Calculated properties

Within hybrid DFT (HSE06), NaBaAgSnSe4 [I-4] is found to have a lattice constant a of 7.473 Å, a lattice constant c of 8.421 Å, a density of 4.963 g/cm³, a mean distance to the nearest neighbour of 2.711 Å and a shortest distance between two atoms of 2.530 Å.

Within hybrid DFT (HSE06), SrPb$_2$SnTe$_4$ [P4/mmm] is found to have a calculated widest gap near the Fermi level of 1.094 eV and a calculated gap between filled and empty levels of 1.094 eV.

a Cs$_2$BeO$_2$(0 1 0) slab [C2/m] (film thickness 11.7 Å) was studied in hybrid DFT (HSE06), where its electron affinity equals 0.8 eV.

Within r2SCAN+SOC, the Sn$_{\mathrm{Si}}$ defect in ZrCo$_3$Si$_2$ [P6/mmm] (1 out of 12) (remark: doubtful: it includes the strain energy of another functional's geometry) is found to have a substitution energy of 2.8 eV.

Within DFT (LDA), the Zr$_{\mathrm{Hf}}^{0}$ defect in HfZr$_2$Zn$_3$ [P4/mmm] (24 atoms/cell) is found to have a density of states within about 0.4 eV of the Fermi level of 0.516 states/eV per atom.

Within DFT (PBEsol), Ta$_3$V$_2$C$_5$ [C2/m] (remark: without LO-TO splitting) is found to have a top optical phonon of 796 cm-1.

a V$_2$Mo$_3$Cr$_4$(10-10) slab [P-3m1] (film thickness 3.6 Å) was studied in DFT (LDA), where its density of states within about 0.2 eV of the Fermi level equals 1.271 states/eV per atom.

Within r2SCAN+SOC, a Pd$_2$CuIn(1 0 0) slab [I4/mmm] (film thickness 6.1 Å) is found to have a density of states within about 0.2 eV of the Fermi level of 0.340 states/eV per atom.